Crystal & Symmetry & Case & Functional & Remark & Electron band mass [m0] \\
\hline
Cs2KMoCl6 & Fm-3m & - & r²SCAN & doubtful & 2.01 \\
SnHf$_{2}$SSe$_{5}$ & P3m1 & (0001) plane strained biaxially by +1% & r²SCAN+rVV10 & - & 0.46 \\